First-principles data

crystal  symmetry  case  theory  remark  relative energy E_rel with respect to the site most favoured by r2SCAN (Ar with 6 Ti and 6 N neighbours, no zero-point correction) [eV]
Ti2N  P42/mnm  interstitial Ar, another low site, Ar next to 8 Ti and 4 N, 1.93 Å from the nearest ideal Ti site  PBEsol on rescaled r²SCAN geometries  not checked against measurements  -0.01